DD-RSH-CAM run on WO3 [P21/c], Hf on W's site (remark: this charge state isn't settled) finished: closest hafnium–oxygen distance, charge state +2 = 1.90 angstrom, displacement of Hf from the lattice site in charge state +2 = 0.64 angstrom, closest hafnium–oxygen distance, charge state +1 = 1.91 angstrom, displacement of Hf from the lattice site in charge state +1 = 0.46 angstrom, closest hafnium–oxygen distance, charge state -2 = 1.93 angstrom, displacement of Hf from the lattice site in charge state -2 = 0.08 angstrom
hybrid DFT (HSE06) run on α-quartz germania, Hf_Ge (remark: this charge state isn't settled) finished: closest hafnium–oxygen distance, charge state +4 = 1.87 angstrom, displacement of Hf from the lattice site in charge state +4 = 2.15 angstrom, closest hafnium–oxygen distance, charge state 0 = 1.94 angstrom, displacement of Hf from the lattice site in charge state 0 = 0.13 angstrom
DD-RSH-CAM run on Pb2ZrTiO6 (PZT 50/50) [#160], Hf_Pb, Wyckoff 3a site, 9-fold coordinated by O, mean neighbour distance 2.77 Å finished: closest hafnium–oxygen distance, charge state +2 = 1.96 angstrom, displacement of Hf from the lattice site in charge state +2 = 0.69 angstrom, closest hafnium–oxygen distance, charge state +1 = 1.98 angstrom, displacement of Hf from the lattice site in charge state +1 = 0.68 angstrom
DFT (r2SCAN) run on zircon-type ZrSiO4, Hf_Zr (remark: this charge state isn't settled) finished: closest hafnium–oxygen distance, charge state +1 = 2.08 angstrom, displacement of Hf from the lattice site in charge state +1 = 0.06 angstrom
DD-RSH-CAM run on monoclinic gallium(III) oxide, Hf_Ga, 4i Wyckoff site, 6 O neighbours, mean distance 2.00 Å finished: closest hafnium–oxygen distance, charge state +1 = 2.02 angstrom, displacement of Hf from the lattice site in charge state +1 = 0.06 angstrom
hybrid DFT (HSE06) run on rhombohedral YOF [R-3m], Hf on Y's site finished: closest hafnium–oxygen distance, charge state +1 = 2.06 angstrom, displacement of Hf from the lattice site in charge state +1 = 0.12 angstrom, closest hafnium–oxygen distance, charge state 0 = 2.04 angstrom, displacement of Hf from the lattice site in charge state 0 = 0.12 angstrom, closest hafnium–oxygen distance, charge state -1 = 2.02 angstrom, displacement of Hf from the lattice site in charge state -1 = 0.13 angstrom
DFT (r2SCAN) run on tetragonal perovskite BTO, Hf_Ti (remark: the perfect host is probably unstable at 0 K) finished: closest hafnium–oxygen distance, charge state 0 = 2.02 angstrom, displacement of Hf from the lattice site in charge state 0 = 0.08 angstrom